Computed values

r2SCAN+U predicts that triclinic ordered K₀.₅Li₀.₅CuSi₂O₅F in P1̄ (remark: the magnetic order is undecided) has a net magnetic moment of 0.00 μB/atom.
r2SCAN predicts that Sc2WAl3 in P4332 has a net magnetic moment of 0.00 μB/atom.
r2SCAN+rVV10 predicts that trigonal palladium aluminum telluride PdAlTe₂ in P3̄m1 has a net magnetic moment of 0.00 μB/atom.
r2SCAN gives SrLa2Cu2O7 in I4/mmm a net magnetic moment of 0.00 μB/atom.
r2SCAN+rVV10 gives hexagonal calcium magnesium arsenide Ca₃Mg₂As₃ in P6₃/mcm (remark: the magnetic order is undecided) a net magnetic moment of 0.11 μB/atom.
r2SCAN+rVV10 predicts that Ge31TcTe8Se24 in R3m has a net magnetic moment of 0.00 μB/atom.
HSEsol predicts that triclinic Ba₂₄In₁₅AsP₃₂ in P1 has a net magnetic moment of 0.00 μB/atom.
r2SCAN+rVV10 gives hexagonal barium copper arsenide BaCuAs in P6₃/mmc a net magnetic moment of 0.00 μB/atom.
r2SCAN gives CrB-type HfNi a net magnetic moment of 0.00 μB/atom.
r2SCAN gives ilmenite-type CaPbO₃ in R3̄ a net magnetic moment of 0.00 μB/atom.
LDA gives Mg2MoB4 in R-3m a net magnetic moment of 0.00 μB/atom.
r2SCAN+rVV10 predicts that monoclinic strontium lead tantalum nitride Sr₇Pb₂Ta₂N₆ in C2 has a net magnetic moment of 0.00 μB/atom.
r2SCAN gives trigonal tantalum molybdenum nitride TaMo₂N₄ in P3̄m1 a net magnetic moment of 0.00 μB/atom.
r2SCAN gives cubic ThP₂O₇ in Pa3̄ a net magnetic moment of 0.00 μB/atom.
r2SCAN+U gives trigonal Ba₆CaNi₂W₃O₁₈ in P3̄m1 a net magnetic moment of 0.00 μB/atom.
r2SCAN+rVV10 predicts that rhombohedral dysprosium silver telluride DyAg₃Te₃ in R3̄ (remark: 4f moments left out) has a net magnetic moment of 0.00 μB/atom.